{"formula": "AsGa3P2", "sg": "Imm2, orthorhombic", "xc": "PET-MAD-S 1.6 (machine-learned potential)", "Hill shear modulus [GPa]": 45.87, "VRH Young's modulus [GPa]": 113.5, "Voigt-Reuss-Hill Poisson ratio ν_VRH": 0.237, "estimated Vickers hardness (empirical correlation) [GPa]": 6.926, "speed of sound (longitudinal, polycrystalline) [km/s]": 5.407, "S-wave velocity of the polycrystalline material [km/s]": 3.175}
{"formula": "InN2Sc", "sg": "P4/mmm, tetragonal", "xc": "GGA-PBE", "Hill shear modulus [GPa]": 111.5, "VRH Young's modulus [GPa]": 276.5, "elastic stiffness c11 [GPa]": 354.2, "elastic stiffness c12 [GPa]": 66.92, "elastic stiffness c13 [GPa]": 120.1}
{"formula": "CuAu-ordered GaAlAs2", "sg": "P-4m2", "xc": "r²SCAN+rVV10", "Hill shear modulus [GPa]": 45.99, "VRH Young's modulus [GPa]": 114.9, "Voigt-Reuss-Hill Poisson ratio ν_VRH": 0.249, "estimated Vickers hardness (empirical correlation) [GPa]": 6.944, "speed of sound (longitudinal, polycrystalline) [km/s]": 5.515}
{"formula": "Ge5Si9", "sg": "R3m, rhombohedral", "xc": "PET-MAD-S 1.6 (machine-learned potential)", "Hill shear modulus [GPa]": 49.75, "VRH Young's modulus [GPa]": 123.8, "elastic stiffness c11 [GPa]": 154.8, "elastic stiffness c12 [GPa]": 48.31, "elastic stiffness c13 [GPa]": 38.80, "elastic stiffness c33 [GPa]": 162.7}
{"formula": "InLiO", "sg": "P4/mmm, tetragonal", "xc": "MACE-MPA-0 (machine-learned potential)", "Hill shear modulus [GPa]": 31.23, "VRH Young's modulus [GPa]": 81.81, "elastic stiffness c11 [GPa]": 130.5, "elastic stiffness c12 [GPa]": 13.93, "elastic stiffness c13 [GPa]": 28.60, "elastic stiffness c33 [GPa]": 292.2}
{"formula": "Co2Ni2RuSi10", "sg": "R3m, rhombohedral", "xc": "PET-OMat-S (machine-learned potential)", "Hill shear modulus [GPa]": 43.97, "VRH Young's modulus [GPa]": 120.3, "elastic stiffness c11 [GPa]": 206.0, "elastic stiffness c12 [GPa]": 119.9, "elastic stiffness c13 [GPa]": 122.6, "elastic stiffness c33 [GPa]": 225.9}
{"formula": "In3PAs2", "sg": "Imm2", "xc": "PET-OMat-S (machine-learned potential)", "Hill shear modulus [GPa]": 27.67, "VRH Young's modulus [GPa]": 70.30, "Voigt-Reuss-Hill Poisson ratio ν_VRH": 0.270, "estimated Vickers hardness (empirical correlation) [GPa]": 4.179, "speed of sound (longitudinal, polycrystalline) [km/s]": 4.154, "S-wave velocity of the polycrystalline material [km/s]": 2.331}
{"formula": "austenite (iron)", "xc": "MACE-MPA-0 (machine-learned potential)", "remark": "not the ground state", "Hill shear modulus [GPa]": 75.56, "VRH Young's modulus [GPa]": 162.2, "elastic stiffness c11 [GPa]": 113.6, "elastic stiffness c12 [GPa]": 38.16, "elastic stiffness c44 [GPa]": 120.0, "experimental value": "Young's modulus 120 GPa (austenite (fcc), 1185 K, dynamic technique), C11 154 GPa (fcc, 1428 K), C12 122 GPa (fcc, 1428 K), C44 77 GPa (γ (fcc), single crystal, 1428 K, adiabatic, approximate); Fe (Im-3m): shear modulus 81.4 GPa (293 K)"}
{"formula": "Al3AsSb2", "sg": "P-4m2, tetragonal", "xc": "PET-OMat-S (machine-learned potential)", "Hill shear modulus [GPa]": 31.15, "VRH Young's modulus [GPa]": 78.35, "elastic stiffness c11 [GPa]": 101.0, "elastic stiffness c12 [GPa]": 21.54, "elastic stiffness c13 [GPa]": 39.57, "elastic stiffness c33 [GPa]": 82.11}
{"formula": "AgAsSr", "sg": "P6_3/mmc, hexagonal", "xc": "DFT-LDA", "Hill shear modulus [GPa]": 38.20, "VRH Young's modulus [GPa]": 95.22, "elastic stiffness c11 [GPa]": 148.9, "elastic stiffness c12 [GPa]": 57.22, "elastic stiffness c13 [GPa]": 31.15, "elastic stiffness c33 [GPa]": 72.44}
{"formula": "CuCo2", "sg": "C2/m", "xc": "PET-OMat-S (machine-learned potential)", "Hill shear modulus [GPa]": 75.83, "VRH Young's modulus [GPa]": 199.0, "Voigt-Reuss-Hill Poisson ratio ν_VRH": 0.312, "speed of sound (longitudinal, polycrystalline) [km/s]": 5.558, "S-wave velocity of the polycrystalline material [km/s]": 2.904, "θ_D from elastic constants [K]": 432.7}
{"formula": "NaCl-type barium telluride", "xc": "DFT-LDA", "Hill shear modulus [GPa]": 18.94, "VRH Young's modulus [GPa]": 48.10, "elastic stiffness c11 [GPa]": 86.94, "elastic stiffness c12 [GPa]": 8.84, "elastic stiffness c44 [GPa]": 11.12}